1. Cu3Au-type TiPt₃: LDA (remark: doubtful) density of states N(E) averaged over approximately EF ± 0.2 eV 0.473 states/eV per atom, average Fermi velocity 2.435 10⁵ m/s
2. tetragonal BaSrO₂ (P4/mmm), at 3 GPa: PBEsol change in cell volume -3.272 %
3. orthorhombic Ge₃Si₃N₈ (Imm2), +1% biaxial strain in the (001) plane: HSE06@PBE theoretical bandgap energy 3.23 eV
4. Na4CrNi3O8 (R-3m): PBE+U volume per atom 10.3 Å3/atom